First-principles data

Within hybrid DFT (HSE06), BaCu2O2 [Fmmm] is found to have a calculated band gap of 1.77 eV.
orthorhombic SnSe [Pnma] was studied in DFT (r2SCAN), where its ρ equals 5.80 g/cm3, its signed distance to the hull of all other phases (positive above) equals -88 meV/atom and its E_coh equals 3.35 eV/atom. Experiment gives it a density of 6.179 g/cm³ (273 K) and a cohesive energy of 619 kJ/mol (heats of formation).
Within r2SCAN+rVV10, KInCl [P4/nmm] is found to have an energy width ΔE of the transparent range above the lowest plasmon resonance of 2.60 eV, a hyperbolic bandwidth of 3.51 eV, a CIE 1976 a,b chroma of 2, a CIE 1976 lightness (L*) of 84, a CIELAB a* of 0.00 and a colour coordinate b* of 2.
Within GW (G₀W₀@r2SCAN), GaAlAs2 [R3m] is found to have a calculated band gap of 2.07 eV.
LaAuAs2 [P21/m] was studied in DFT (r2SCAN), where its ΔE_f equals -0.92 eV/atom.
NaMo2P4H [P21/m] was studied in hybrid DFT (HSE06), where its calculated direct gap E_g^dir equals 1.02 eV.
GaAs [P6222] was studied in r2SCAN+D4, where its magnetic moment equals 0.00 μB per atom.
Within r2SCAN+rVV10, Li2RhPt [P-6m2] is found to have a ΔE_f of -0.36 eV/atom.
SrMg2Ga2N4 [Cm] was studied in DFT (r2SCAN), where its ε_inf equals 5.48, its lowest optical phonon frequency equals 88 cm⁻¹, its maximum phonon frequency ω_max at Γ (with NAC) equals 737 cm⁻¹ and its frequency of Sr vibrating in phase with its periodic images equals 129 cm⁻¹.
Au3Cd [I4/mmm] was studied in DFT (r2SCAN), where its r2SCAN electron-phonon resistivity at 300 K in the lowest-resistivity direction equals 5.11 uOhm cm, its r2SCAN electrical resistivity anisotropy ratio (max/min) equals 1.15, its Ziman resistivity ρ_e-ph at T = 77 K (r²SCAN) equals 1.28 uOhm cm, its phonon-limited temperature coefficient of resistivity α (r2SCAN, 300 K) equals 0.34 % per K, its Drude mean free time of electrons at 300 K from the r2SCAN functional equals 11.1 fs and its Drude plasma frequency calculated with r2SCAN equals 8.87 eV.
Within DFT (r2SCAN), Th2Si [I4/mcm] is found to have a signed distance to the hull of all other phases (positive above) of 15 meV/atom and an electronic DOS g(E_F) of 0.58 per eV per atom.
SrCu2O3 [Pmmm] was studied in DFT (r2SCAN), where its energy width ΔE of the transparent range above the lowest plasmon resonance equals 0.00 eV, its hyperbolic bandwidth equals 2.20 eV, its CIE 1976 a,b chroma equals 15, its CIE 1976 lightness (L*) equals 62, its CIELAB a* equals 3 and its colour coordinate b* equals 15.